Simulation summary

Compound, Symmetry, System, Theory, Remark, Result
β-gallium sesquioxide, No. 12, "Mg incorporated on the Ga sublattice, in its lowest form at each charge", DFT-r2SCAN, not checked against measurements, "min eig(Pij), elastic dipole tensor, q = -1, EF − E_VBM = 0 (positive for expansion) 3.1 eV; intermediate principal value of the force dipole tensor (elastic dipole, positive for dilation of the crystal) in the -1 charge state, EF at the valence band top 3.7 eV; P1 in the -1 charge state for EF = Ev (elastic dipole principal values ordered P1 ≥ P2 ≥ P3, positive for dilatation of the crystal) 3.8 eV"
3C-carborundum, -, "defect pair of O incorporated on the C sublattice and O incorporated on the C sublattice, in its lowest form at each charge", DFT-r2SCAN, the pair may not be bound; not checked against measurements, "min eig(Pij), elastic dipole tensor, q = +4, EF − E_VBM = 0 (positive for expansion) -2.2 eV; intermediate principal value of the force dipole tensor (elastic dipole, positive for dilation of the crystal) in the +4 charge state, EF at the valence band top -1.2 eV; P1 in the +4 charge state for EF = Ev (elastic dipole principal values ordered P1 ≥ P2 ≥ P3, positive for dilatation of the crystal) 2.8 eV"
sapphire (aluminum(III) oxide), -, "Mn incorporated on the Al sublattice, in its lowest form at each charge", DFT-r2SCAN, the supercell may bias an open shell's anisotropy; not checked against measurements, "min eig(Pij), elastic dipole tensor, q = -1, EF − E_VBM = 0 (positive for expansion) 5.2 eV; intermediate principal value of the force dipole tensor (elastic dipole, positive for dilation of the crystal) in the -1 charge state, EF at the valence band top 16.9 eV; P1 in the -1 charge state for EF = Ev (elastic dipole principal values ordered P1 ≥ P2 ≥ P3, positive for dilatation of the crystal) 16.9 eV"
C-type scandium sesquioxide, -, "C at an interstitial site, in the lowest form on its migration path", DFT-r2SCAN, a rival form or path lies close; not checked against measurements, "min eig(Pij), elastic dipole tensor, q = +4, EF − E_VBM = 0 (positive for expansion) 15.3 eV; intermediate principal value of the force dipole tensor (elastic dipole, positive for dilation of the crystal) in the +4 charge state, EF at the valence band top 20.1 eV; P1 in the +4 charge state for EF = Ev (elastic dipole principal values ordered P1 ≥ P2 ≥ P3, positive for dilatation of the crystal) 22.6 eV"
monoclinic zirconium(IV) oxide, -, "defect pair of F at an interstitial site and H at an interstitial site, in its lowest form at each charge", DFT-r2SCAN, the pair may not be bound; not checked against measurements, "min eig(Pij), elastic dipole tensor, q = -2, EF − E_VBM = 0 (positive for expansion) 2.8 eV; intermediate principal value of the force dipole tensor (elastic dipole, positive for dilation of the crystal) in the -2 charge state, EF at the valence band top 7.0 eV; P1 in the -2 charge state for EF = Ev (elastic dipole principal values ordered P1 ≥ P2 ≥ P3, positive for dilatation of the crystal) 10.3 eV"
monoclinic hafnium(IV) oxide, -, "defect pair of N incorporated on the O sublattice and an O vacancy defect, in the lowest form on its migration path", DFT-PBEsol, a rival form or path lies close; not checked against measurements, "min eig(Pij), elastic dipole tensor, q = +1, EF − E_VBM = 0 (positive for expansion) -3.1 eV; intermediate principal value of the force dipole tensor (elastic dipole, positive for dilation of the crystal) in the +1 charge state, EF at the valence band top 1.7 eV; P1 in the +1 charge state for EF = Ev (elastic dipole principal values ordered P1 ≥ P2 ≥ P3, positive for dilatation of the crystal) 3.4 eV"
wurtzite AlN, P63mc, "Hf on Al's site, in its lowest form at each charge", DFT-HSE06, not checked against measurements, "algebraically smallest eigenvalue of Pij, the elastic dipole tensor, in the 0 charge state (positive if the crystal expands) 11.1 eV; P2 (q = 0), elastic dipole tensor eigenvalue with P1 ≤ P2 ≤ P3 (positive for expansion) 12.8 eV; largest principal value of the elastic dipole tensor in charge state 0 (positive for lattice expansion) 14.2 eV"
β-Si3N4, P63/m, "Sc on Si's site, in its lowest form at each charge", DFT-HSE06, not checked against measurements, "min eig(Pij), elastic dipole tensor, q = -1, EF − E_VBM = 0 (positive for expansion) 13.3 eV; intermediate principal value of the force dipole tensor (elastic dipole, positive for dilation of the crystal) in the -1 charge state, EF at the valence band top 20.8 eV; P1 in the -1 charge state for EF = Ev (elastic dipole principal values ordered P1 ≥ P2 ≥ P3, positive for dilatation of the crystal) 24.2 eV"